Q: What does r²SCAN give for an O vacancy in amorphous In-Ga-Zn oxide (In:Ga:Zn = 2:3:1) (174-atom sample no. 1) (remark: a learned potential made the glass; not checked against measurements; the RPA puts such levels lower in energy)?
A: The Ec − E(+2/0), lowest-energy site for each charge state is -0.51 eV.